Simulation summary

[r²SCAN ΔSCF on r²SCAN+rVV10 geometries] OH-terminated α-cristobalite SiO₂(101) bearing 4.9 single Si–OH groups per square nanometer, Si atom (in C3H9O4Si; bonded to 2 O and C, and to O of the surface) of the adsorbed product of the step O-SiHMe(OEt)* + O3 → O-SiMe(OEt)(OOOH)* (earlier: SiHMe(OEt)2 binds at O-H and loses OEt as EtOH), coverage 0.61 per nm² (remark: not checked against measurements; the product may have lower forms): core-level Si 2p3/2 binding-energy shift (relative to Si bonded to H, 2 O and C in gaseous SiHMe(OEt)2) = 1.17 eV, initial-state part of the Si 2p3/2 shift (relative to Si bonded to H, 2 O and C in gaseous SiHMe(OEt)2) = 1.78 eV, final-state (screening) part of the Si 2p3/2 shift (relative to Si bonded to H, 2 O and C in gaseous SiHMe(OEt)2) = -0.61 eV
[PBEsol ΔSCF on r²SCAN+rVV10 geometries] bare (001) surface of monoclinic HfO₂, Si atom (in Cl4Si2; bonded to 2 Cl and Si, and to O of the surface; one of 2 alike) of reacted Si2Cl6 (split into Cl4Si2 (on O) and 2 × Cl (on Hf)), coverage 0.95 per nm² (remark: not checked against measurements; the surface is metastable, as it has a lower form; other products may be lower): Si 2p3/2 binding energy minus that of Si bonded to 3 Cl and Si in gaseous Si₂Cl₆ = -2.00 eV
[PBEsol ΔSCF on r²SCAN+rVV10 geometries] clean W(110) surface, Si atom (bonded to H, and to 3 W of the surface) of intact adsorbed SiH4, coverage 0.88 per nm² (remark: not checked against measurements; partly dissociated, with a bond stretched by over 18%; at best metastable, as a reacted form is lower): EB(Si 2p3/2) + Φ(adsorbate-free surface) − EB(Si 2p3/2 of Si bonded to 4 H in gas-phase SiH₄) = -1.96 eV
[PBEsol ΔSCF on r²SCAN+rVV10 geometries] OH/H-terminated AlN(101̄0) (one OH on each top-layer Al, one H on each top-layer N), Si atom (in Cl5Si2; bonded to 2 Cl and Si, and to O of the surface) of the adsorbed product of the step O-H* + Si2Cl6 → O-Si(SiCl3)Cl2* + HCl (SiCl3 = trichlorosilyl), coverage 1.08 per nm² (remark: not checked against measurements; the surface is metastable, as it has a lower form; the product may have lower forms): Si 2p3/2 binding energy minus that of Si bonded to 3 Cl and Si in gaseous Si₂Cl₆ = -1.81 eV